Task: estimate the r²SCAN-L result for Zr substituting for Cr in C11b Cr2Al (space group I4/mmm) (1 in 18).
Answer: substitution energy 1.6 eV

Task: estimate the r²SCAN+D3(BJ) result for Sb substituting for Ga in Ta2GaC MAX phase (space group P63/mmc) (1 in 8).
Answer: DOS within ~0.4 eV of E_F 0.365 states/eV per atom

Q: What does HSE06 give for Y on the Sn site (YSn) in 4H-tin disulfide (space group P63mc) (1/8 substitution) (remark: doubtful: it includes the strain energy of another functional's geometry)?
A: The substitution energy is -2.1 eV.

Q: What does r²SCAN+D3(BJ) give for PbCdBr2I2 (space group C2/m)?
A: The computed energy band gap is 2.9 eV.

Task: estimate the MS0 result for Ta2WCo12 (space group I4/m).
Answer: DOS within ~0.4 eV of E_F 0.697 states/eV per atom, spin polarization near E_F -47.40 % and largest local magnetic moment (spin contribution) 1.501 μB

Q: What does HSE06+D3(BJ) give for a neutral O monovacancy (VO) (next to 3 Cd and 1 Sn) in CdSnO2 (space group P1) (24-atom supercell, elemental reference states) (remark: doubtful: it includes the strain energy of another functional's geometry)?
A: The E_f is 3.6 eV.

Q: What does mBEEF give for a film, in (10-10) orientation, of TiTaAl (~8 Å thick, outermost Al replaced by In)?
A: The DOS within ~0.2 eV of E_F is 0.844 states/eV per atom.

Q: What does optPBE-vdW give for Sc on the Cd site (ScCd) in cadmium diarsenide (space group I4122) (1/8 substitution) (remark: doubtful: it includes the strain energy of another functional's geometry)?
A: The substitution energy is -0.9 eV.

Q: What does r²SCAN give for the (010) surface of CuNbO3 (space group P-1) (13.5 Å film)?
A: The VBM depth below vacuum is 5.3 eV.

Task: estimate the LDA result for a neutral As interstitial in CsMg2Zn2As3 (space group Pmmm) (32-atom cell) (remark: doubtful).
Answer: total spin magnetic moment of the cell 0.333 μB and largest local magnetic moment (spin contribution) 0.094 μB

Q: What does HSE06 give for the Sc2IrAg(110) surface (space group Fm-3m) (6.9 Å thick)?
A: The work function is 3.8 eV.

Q: What does SCAN+rVV10 give for the (100) surface of YNbSi (space group P4/nmm) (13.9 Å film)?
A: The DOS within ~0.2 eV of E_F is 0.956 states/eV per atom.

Task: estimate the r²SCAN result for Cd3Zn4S4Se3 (space group R3m).
Answer: computed maximum gap around the Fermi energy 1.247 eV and computed energy gap between occupied and unoccupied states 1.247 eV

Q: What does HSE06 give for neutral Sc on the Zr site (ScZr) in Sc2ZrPd (space group P4/mmm) (32 atoms/cell)?
A: The DOS within ~0.4 eV of E_F is 0.824 states/eV per atom.

Q: What does r²SCAN+SOC give for a neutral Ca monovacancy (VCa) (15-fold site) in Ca2GaAl2 (space group C2/m) (30 atoms/cell)?
A: The DOS within ~0.4 eV of E_F is 0.457 states/eV per atom.

Task: estimate the HSEsol result for Co2Pt5Ni5 (space group C2/m) (remark: doubtful: the cells may be in different spin or electronic states, so their differences needn't come from the stated change).
Answer: DOS within ~0.4 eV of E_F 0.383 states/eV per atom and spin polarization near E_F -37.87 %

Q: What does DSH give for Co on the Ag site (CoAg) in AgNCO (space group R-3) (1/6 substitution)?
A: The computed maximum gap around the Fermi energy is 3.433 eV, the computed energy gap between occupied and unoccupied states is 3.433 eV, the total spin magnetic moment of the cell is 2 μB and the largest local magnetic moment (spin contribution) is 2.234 μB.

Q: What does HSEsol+SOC give for a nanosheet of Hf2TaS3Se3 (space group R3) (1L)?
A: The DOS within ~0.2 eV of E_F is 0.345 states/eV per atom.

Q: What does r²SCAN give for the BaPdNiZn(11-20) surface (space group R3m) (8.6 Å thick)?
A: The surface energy per unit area is 0.9 J/m2.

Q: What does r²SCAN give for N on the O site (NO) (site 1 of 3) in YCrO4F (space group C2/m) (1/16 substitution)?
A: The total spin magnetic moment of the cell is 1 μB and the largest local magnetic moment (spin contribution) is 0.590 μB.

Task: estimate the GW (G0W0@HSE06) result for a nanosheet of AlAsSiS (space group P3m1) (2-layer).
Answer: computed minimum direct energy gap 3.279 eV

Q: What does r²SCAN give for the (001) surface of Co4GaSe8 (space group F-43m) (15.0 Å film)?
A: The surface energy per unit area is 0.3 J/m2.

Task: estimate the PBEsol result for the Sc4IrCu2In(11-20) surface (space group R-3m) (7.0 Å thick).
Answer: work function 3.8 eV

Task: estimate the r²SCAN result for a neutral As monovacancy (VAs) (next to 3 Al and 1 In) in InAl3P2As2 (space group P3m1) (72 atoms/cell) (remark: doubtful: the moment doesn't fit the electron count, so bands are partly filled on this k-mesh).
Answer: computed maximum gap around the Fermi energy 0.810 eV and computed energy gap between occupied and unoccupied states 0.000 eV